Calculations on MgCd2 (Fd-3m) with r²SCAN yield an average volume per atom of 22.0 Å3/atom.
Calculations on L12 ZnCu3 with SevenNet-l3i5 (machine-learned potential) yield an average volume per atom of 12.3 Å3/atom.
Calculations on AlGa5As6 (Cm) (-1.5% biaxial strain in the (001) plane) with GGA-PBE yield an average volume per atom of 23.4 Å3/atom.
With GGA-PBE, we obtain for Zr2Ti4NbN7 (R-3m) (at 12 GPa) an average volume per atom of 10.1 Å3/atom.
Calculations on Hg13Au9Eu4 (P-6m2) with PBE+U yield an average volume per atom of 25.1 Å3/atom.
Calculations on NiPt2ZrSi4 (Pm) (+2.4% uniaxial strain along [001]) with GGA-PBE yield an average volume per atom of 15.8 Å3/atom.
Calculations on Cu3Au3Sb2 (Pmm2) with PET-OMat-S (machine-learned potential) yield an average volume per atom of 18.1 Å3/atom.
Calculations on VNb3C3Si (P3m1) with GGA-PBE yield an average volume per atom of 12.0 Å3/atom.
Calculations on Ag3LiCl4 (P-43m) with GGA-PBE yield an average volume per atom of 25.9 Å3/atom.
With r²SCAN, we obtain for In6AlP5As2 (I4mm) an average volume per atom of 21.2 Å3/atom.
With PET-OMat-S (machine-learned potential), we obtain for Sn2SiGeTe8 (Pmmm) an average volume per atom of 33.6 Å3/atom.
Calculations on PtMoTi2Si4 (Pm) (at 16 GPa) with PET-MAD-S 1.6 (machine-learned potential) yield an average volume per atom of 13.5 Å3/atom.